Within GGA-PBEsol, monoclinic N3PSn2 (P21) is found to have a cell volume per atom of 14 A^3/atom.
Within HSE, a platinum-for-zinc substitution (Pt_Zn) in wurtzite zinc sulfide (1 in 18) is found to have an energy of substitution of 3.1 eV.
a monoclinic AlCsSe2(001) slab (C2/c) (5.5 Å film) was studied in rSCAN, where its ionization potential (IP) equals 5.1 eV.
Within r2SCAN+SOC, a L11-ordered AuCu(10-10) slab (12.2 Å film) is found to have a work function Φ of 4.9 eV.
Within PBEsol+DMFT, Rb2VCl4Br2 (I4/mmm) is found to have a largest screened d-shell local moment in the paramagnetic phase of 1.079 μ_B and a largest instantaneous d-shell magnetic moment of 1.687 μ_B.
The (010) surface of KBr3 (P-1) (12.3 Å film) was studied in LDA, where its ionization potential (IP) equals 6.1 eV.
Within r²SCAN, a cobalt-for-iron substitution (Co_Fe) in tetragonal FeIrSi2Y (I-4m2) (1 in 5) is found to have an a of 4.007 angstrom, a unit-cell parameter c of 9.729 angstrom, an average distance from the impurity site to the 4 nearest atoms of 2.353 angstrom and an atomic volume change ΔΩ/Ω_0 of -0.192 %.
Within r2SCAN+D3(BJ), a neutral magnesium antisite on the zinc site (Mg_Zn) in rhombohedral Mg5Zn (R32) (48-atom cell, Zn-rich) is found to have a ΔE_f of 0.0 eV.
Within r²SCAN, triclinic LaO4Pt (P-1) is found to have an electronic density of states near the Fermi level (within about 0.4 eV) of 0.542 states/eV per atom.
a monoclinic Ag4Cu3(001) slab (C2/m) (15.1 Å film) was studied in vdW-DF-cx, where its work function Φ equals 4.2 eV.
Within GGA-PBEsol, a (001) film of Cr2ZrS4 (about 11 Å thick (on the ordered crystal's own axes), with O for the outermost S) is found to have a work function Φ of 5.2 eV.
Within r2SCAN+D3(BJ), a neutral W vacancy in TaWS4 (P-6m2) (24-atom cell, from the pure elements) is found to have a ΔE_f of 6.4 eV.
A neutral antimony antisite on the phosphorus site (Sb_P) in tetragonal B4GaP4Sb (I-4) (30-atom cell, from the pure elements) was studied in N12 (remark: doubtful: it includes the strain energy of another functional's geometry), where its ΔE_f equals 1.7 eV.
Within LDA (VWN), a (001) film of Pd2Al (about 15 Å thick) (remark: doubtful) is found to have an electronic density of states near the Fermi level (within about 0.2 eV) of 0.355 states/eV per atom.
monoclinic ordered Cd0.8Hg0.2S0.4Te0.2Se0.4 (Cm) was studied in r²SCAN, where its density equals 5.778 g cm⁻³, its average distance from each atom to its closest neighbor equals 2.601 angstrom, its a equals 22.53 angstrom, its unit-cell parameter b equals 4.341 angstrom, its unit-cell parameter c equals 6.103 angstrom and its cell angle beta (conventional cell) equals 105.7 °.
Within r²SCAN, ThCr2Si2-type Co2RbSe2 is found to have a net magnetic moment μ of 1.0 Bohr magnetons per atom.
Within HSE, AgSnAsTe3 (P21/m) is found to have a calculated largest spacing between adjacent energy levels near the Fermi level of 0.791 eV and a calculated highest occupied to lowest unoccupied eigenvalue gap of 0.791 eV.
Within r²SCAN, an orthorhombic InMgSc2(110) slab (Pmmm) (5.2 Å film) is found to have an E_surf of 1.2 J/m2.
tetragonal ordered SrGa0.5Al3.5 (P-4m2) was studied in r²SCAN, where its a equals 4.454 angstrom and its unit-cell parameter c equals 11.14 angstrom.
Within vdW-DF3-opt2, orthorhombic AgBaMg (Fmmm) is found to have an electronic density of states near the Fermi level (within about 0.4 eV) of 0.767 states/eV per atom.
Within HSE, a cadmium-for-titanium substitution (Cd_Ti) in C15 Co2Ti (Fd-3m) (1 in 8) is found to have an energy of substitution of 1.5 eV.
O substituting for N in Ti4SnSiN2 (P-6m2) (1 in 8) was studied in MACE-MPA-0 (machine-learned potential), where its energy of substitution equals -1.3 eV.
a tetragonal CoGeLaN(100) slab (P4/nmm) (3.8 Å film) was studied in r²SCAN, where its work function Φ equals 3.0 eV.
Within HSE, a trigonal ordered Hf1.5Zr0.5BiP(11-20) slab (P3m1) (3.8 Å film) (remark: doubtful) is found to have an electronic density of states near the Fermi level (within about 0.2 eV) of 0.406 states/eV per atom.
Within PBEsol+DMFT, a manganese-for-iridium substitution (Mn_Ir) in cubic H6IrNaPb (F-43m) (1 in 4) is found to have a largest screened d-shell local moment in the paramagnetic phase of 2.171 μ_B and a largest instantaneous d-shell magnetic moment of 2.500 μ_B.
Within GLLB-SC, trigonal Sn2SrTe3 (P-3m1) is found to have a directional harmonic mean hole mass ⟨1/m_h*⟩⁻¹ of 0.219 m_0.
Within HSE, monoclinic ordered SrYAuSe1.5S1.5 (Pm) is found to have a mean interatomic distance between selenium and its 5 nearest neighbouring atoms of 2.968 angstrom and a mean interatomic distance between sulfur and its 5 nearest neighbouring atoms of 2.812 angstrom.
The (10-10) surface of PdNiSn2 (P-3m1) (13.9 Å film) was studied in LDA, where its work function Φ equals 4.5 eV.
orthorhombic AlCu4Ti (Cmmm) was studied in GGA-PBEsol, where its electronic density of states near the Fermi level (within about 0.4 eV) equals 0.316 states/eV per atom.
orthorhombic Ge6MoV2 (C222) was studied in GGA-PBEsol, where its Debye temperature derived from elastic moduli equals 514.4 K.
Within HSE, Zr8Ga4B3C (R-3m) (remark: doubtful: it includes the strain energy of another functional's geometry) is found to have an enthalpy of mixing ΔH_mix from the R-3m end members Zr2GaC and Zr2GaB of 0.225 meV/atom.
a trigonal La2LuO6Sc(11-20) slab (P3m1) (5.6 Å film) was studied in HSE, where its E_surf equals 1.1 J/m2.